Simulation summary

Crystal  Space group  Case  Method  Result  experiment
RbInClBr  No. 99  -  PBEsol  density 4.421 g/cm³; mean distance to the nearest neighbour 3.320 Å; lattice constant a 3.893 Å; lattice constant c 7.825 Å; mean distance from the Rb site to its 14 nearest neighbours 3.617 Å  -
cubic perovskite BaFeO$_{3}$  -  alternating spin-up and spin-down (110) planes  PBE  density 6.365 g/cm³; mean distance to the nearest neighbour 2.152 Å  BaFeO3 (perovskite type): density 6.303 g/cm³ (X-ray cell volume)
RbCl  Pm-3m  -1% biaxial strain in the (110) plane  PBEsol  density 3.461 g/cm³; mean distance to the nearest neighbour 3.333 Å; shortest distance from Rb to its first shell of neighbours 3.333 Å; longest distance from Rb to its first shell of neighbours 3.372 Å; strain normal to the (110) plane 0.738 %  unstrained RbCl (cubic, Fm-3m): density 2.8 g/cm³ (given as specific gravity)
SrLa2SnO6  R32  -  PBE  density 5.291 g/cm³; mean distance to the nearest neighbour 2.173 Å; lattice constant a 6.229 Å; lattice constant c 16.25 Å; mean distance from the La site to its 6 nearest neighbours 2.450 Å  -
SnGe2Sb2S6  R3m  -  r²SCAN+rVV10  density 4.498 g/cm³; mean distance to the nearest neighbour 2.605 Å; lattice constant a 3.787 Å; lattice constant c 62.40 Å; mean distance from the S site to its first shell of neighbours 2.716 Å  -
rock-salt InP  Fm-3m  -  PBEsol  density 5.951 g/cm³; mean distance to the nearest neighbour 2.730 Å; lattice constant a 5.459 Å; mean distance from the P site to its 6 nearest neighbours 2.730 Å  InP (cubic -43m, F-43m): density 4787 kg/m³
Sr$_{2}$AlSbO$_{6}$  No. 225  +2.25% strain applied along the [110] axis  PBE  density 5.672 g/cm³; mean distance to the nearest neighbour 2.111 Å; shortest distance from O to its first shell of neighbours 1.907 Å; longest distance from O to its first shell of neighbours 2.008 Å; mean transverse strain -0.460 %  -
BiGaO$_{3}$  No. 167  -  PBEsol  density 9.360 g/cm³; mean distance to the nearest neighbour 2.053 Å; lattice constant a 5.525 Å; lattice constant c 13.15 Å; shortest distance from Bi to another atom 2.339 Å  -